compound  symmetry  theory  remark  calculated offset of the absorption onset above the band gap [eV]  threshold energy for direct absorption of 10 per micrometer [eV]  direct absorption coefficient at 589 nm [per μm]  maximum theoretical PV efficiency for a 0.5-micrometer-thick absorber (direct absorption only) [%]
Tl<sub>3</sub>TbEr<sub>2</sub>Se<sub>6</sub>  C2/m  r2SCAN+rVV10 shifted to the HSE06 gap  4f levels left out  1.24  3.41  0.00  3.4
Bi<sub>3</sub>IrS<sub>6</sub>  P2<sub>1</sub>/m  r2SCAN+rVV10 shifted to the HSE06 gap  -  0.26  1.86  11  24.0